Calculations on a single Rh adatom on Rh(111) with Ge in a quarter of its top layer with DFT-PBEsol (remark: the added element's arrangement is assumed) yield a shortest distance to an Rh atom at the transition state of the lowest-barrier hop of 2.39 Å, a height above the topmost atom of the clean surface at the saddle point of the lowest-barrier hop of 1.86 Å, a q_Bader(TS), lowest-barrier hop of -0.03 e and a magnitude of the Hirshfeld atomic spin population N↑ − N↓ of the adatom at the easiest hop's saddle point of 0.00 μB.